Simulation summary

[transition-state theory on PBEsol with r2SCAN+rVV10's prefactor] single Cu adatom at an A-type step on Cu(111) with 50% Ni in the edge row, at every other site (remark: the same calculation in r2SCAN+rVV10 missed its lab check on barriers; the added element's arrangement is assumed; only a scale, as the barrier is under 3 kT): per-path rate constant for adatom hopping on the terrace at 25 °C = 1.2e+11 s⁻¹, per-path rate constant for adatom hopping on the terrace at 100 °C = 2.1e+11 s⁻¹, per-path rate constant for adatom hopping on the terrace at 250 °C = 4e+11 s⁻¹, per-path rate constant for adatom hopping on the terrace at 400 °C = 5.7e+11 s⁻¹
[transition-state theory on PBEsol] isolated Rh adatom at an Mg-alloyed B-type step edge on Rh(111) (Mg in alternate edge sites) (remark: the same calculation in r2SCAN+rVV10 missed its lab check on barriers; the adatom is metastable, as it's lower once it enters or rearranges the surface; the added element's arrangement is assumed): per-path rate constant for adatom hopping on the terrace at 25 °C = 1.2e+08 s⁻¹, per-path rate constant for adatom hopping on the terrace at 100 °C = 8.4e+08 s⁻¹, per-path rate constant for adatom hopping on the terrace at 250 °C = 7.9e+09 s⁻¹, per-path rate constant for adatom hopping on the terrace at 400 °C = 2.8e+10 s⁻¹
[transition-state theory on RPBE with PBEsol's prefactor] single ruthenium adatom at a B step with a triangular microfacet on Ru(0001), with In in every third edge site (remark: the same calculation in r2SCAN+rVV10 missed its lab check on barriers; the adatom is metastable, as it's lower once it enters or rearranges the surface; functionals disagree on its spin; the added element's arrangement is assumed): per-path rate constant for adatom hopping on the terrace at 25 °C = 0.29 s⁻¹, per-path rate constant for adatom hopping on the terrace at 100 °C = 120 s⁻¹, per-path rate constant for adatom hopping on the terrace at 250 °C = 120000 s⁻¹, per-path rate constant for adatom hopping on the terrace at 400 °C = 5.6e+06 s⁻¹